| Formula | Case | Method | Remark | ⁶⁹Ga A-tensor eigenvalue of least magnitude [MHz] | Gallium-69 hyperfine parameter along the principal axis of second-strongest coupling [MHz] | Largest-magnitude principal value of the ⁶⁹Ga hyperfine tensor [MHz] |
|---|---|---|---|---|---|---|
| gallium nitride | manganese-for-gallium substitution next to a vacancy on the nitrogen sublattice, charge +2, spin 3/2, about Cs symmetry, nucleus: Ga with 4 N at 1.93 to 1.95 Å, 3.24 Å from the atom with the most spin, mean of 2 alike | HSE06 | may be spin-contaminated; the isotropic part lacks core polarization | 21.3 | 22.1 | 27.0 |